{"compound": "SrMg3In2", "space_group": "C2/m", "method": "r2SCAN", "field gradient Vzz (Sr) [×10²¹ V/m²]": 0.99, "field gradient's asymmetry (Sr)": 0.66, "quadrupole coupling size (Sr) [MHz]": 7.27, "highest NQR line (Sr) [MHz]": 1.17}